the gas-phase protolysis InCl3 + CH3SH → In(CH3S)Cl2 + HCl by transition-state theory with Eckart tunneling on ωB97M-V//ωB97X-D3(BJ) (remark: this method missed its lab check on rates) -> log10(k∞/cm³ molecule⁻¹ s⁻¹) at 100 °C -14.1, log10(k∞/cm³ molecule⁻¹ s⁻¹) at 200 °C -14.1, log10(k∞/cm³ molecule⁻¹ s⁻¹) at 300 °C -14.1, log10(k∞/cm³ molecule⁻¹ s⁻¹) at 400 °C -14.1